HSEsol run on LiTlMgTe₂ [I-4m2, No. 119] finished: calculated band gap = 2.02 eV
r²SCAN run on Co3Ni3BP2 [P-62m] finished: calculated band gap = 0.00 eV
r²SCAN run on lithium titanyl phosphate [Pnma, No. 62] finished: calculated band gap = 3.66 eV
r²SCAN run on alpha-potassium tetrafluoroargentate(II) finished: calculated band gap = 0.46 eV
r²SCAN run on CaRu₂Ge₂ [P4/nmm, No. 129] finished: calculated band gap = 0.00 eV
r2SCANh run on O3-sodium ferrite finished: calculated band gap = 2.23 eV
HSE06 run on Ti₂FeNiSb₂ [P-4m2, No. 115] finished: calculated band gap = 0.82 eV
HSE06 run on Sm₂O(O₂)₂ [P4/mbm, No. 127] (remark: 4f levels left out) finished: calculated band gap = 1.77 eV
r2SCAN+U run on Ca₂NiUO₆ [R3, No. 146] finished: calculated band gap = 1.76 eV
r2SCAN+rVV10 run on CuHgSeCl [Pbam, No. 55] finished: calculated band gap = 0.73 eV
HSE06 run on Sr₂ThHfO₆ [P2₁/c, No. 14] finished: calculated band gap = 6.14 eV
r2SCANh run on K2HgGeO4 [I-4] finished: calculated band gap = 2.74 eV
GGA-PBEsol run on LiMgF₃ [Pnma, No. 62] finished: calculated band gap = 7.27 eV
DD-r2SCANH with spin-orbit coupling run on zinc orthotitanate [P4₃22, No. 95] finished: calculated band gap = 4.81 eV; vs observed: Zn2TiO4 (cubic inverse spinel, Fd-3m): optical gap 3.44 eV (direct Tauc plot, phase assigned within multiphase powder, diffuse reflectance Tauc plot)
PBE0 run on ZnP2O6 [C2/c] finished: calculated band gap = 7.61 eV
HSE06 run on cubic perovskite thallium manganese chloride finished: calculated band gap = 4.96 eV
DD-r2SCANH with spin-orbit coupling run on Cs₂SrBr₂Cl₂ [I2₁2₁2₁, No. 24] finished: calculated band gap = 7.55 eV
GGA-PBE run on TiMnFe₄Si₂ [P4/mmm, No. 123] finished: calculated band gap = 0.00 eV
DD-r2SCANH with spin-orbit coupling run on BaZn(CO₃)₂ [P6₃/m, No. 176] finished: calculated band gap = 8.04 eV
GW (G0W0@r2SCAN) run on Li3LaP2 [P-3m1], start: r²SCAN finished: calculated band gap = 1.04 eV
DD-r2SCANH with spin-orbit coupling run on MgInF3 [R-3] finished: calculated band gap = 2.43 eV
r2SCAN+rVV10 run on RbV2NS2 [P4/mmm] finished: calculated band gap = 0.00 eV
G0W0 with spin-orbit coupling run on CsRb4F5 [C2/m] finished: calculated band gap = 9.48 eV
HSE06 run on KMgAlH₆ [P312, No. 149] finished: calculated band gap = 4.15 eV
r2SCAN+U+rVV10 run on Ca₂Mn₂AsBr₅ [P-3m1, No. 164] finished: calculated band gap = 1.09 eV
HSE06 run on CsAs₂F₇ [C2/m, No. 12] finished: calculated band gap = 6.08 eV
DD-RSH-CAM with spin-orbit coupling run on CaAg₂GeS₄ [I222, No. 23] finished: calculated band gap = 1.72 eV
r2SCANh run on Th2AsON [P3m1] finished: calculated band gap = 1.66 eV
GGA-PBE run on LiCuMnS₂ [P-4m2, No. 115] finished: calculated band gap = 1.58 eV
HSE06 run on Sr2ScAsO6 [Fm-3m] finished: calculated band gap = 5.35 eV
HSE06 run on indium oxybromide [Pmmn, No. 59] finished: calculated band gap = 3.32 eV
r²SCAN run on SrCdIn [P6₃/mmc, No. 194] finished: calculated band gap = 0.00 eV